DFT results

Q: What does r²SCAN+rVV10 give for Ta9O21(PO4) in I-4?
A: The modulus of elasticity in shear is 89 GPa and the elastic modulus is 232 GPa.

Q: What does r²SCAN+U, scaled to measurement give for Mg2ZnS3 in Cmc21?
A: The photoluminescence (PL) emission energy of divalent manganese from r2SCAN with a Hubbard U correction is 2.34 eV.

Task: estimate the DFT (r2SCAN) result for a (1 3 1)-oriented surface of Ta4Nb2C5 in C2/m.
Answer: vacuum work function 3.62 eV

Task: estimate the DD-RSH-CAM with spin-orbit coupling result for Pb6(BAs4O16)(AsO4) in P-4.
Answer: calculated Eg 5.47 eV

Q: What does DFT (r2SCAN) give for the (130) surface of Ti2ZnO in Cmcm?
A: The surface energy γ is 1.64 J/m^2.

Q: What does DFT (r2SCAN) give for antiperovskite Ca3SnO in Pm-3m?
A: The net magnetic moment μ is 0.00 Bohr magnetons per atom.

Q: What does DFT (r2SCAN) give for Y3Sc in P63/mmc?
A: The modulus of elasticity in shear is 29 GPa and the elastic modulus is 70 GPa.

Task: estimate the r²SCAN+rVV10 result for LuYO2(O2) in Cm.
Answer: mass per unit volume 7.29 g/cc, energy relative to the most stable decomposition products 5 meV/atom and crystal binding energy relative to isolated atoms 6.63 eV per atom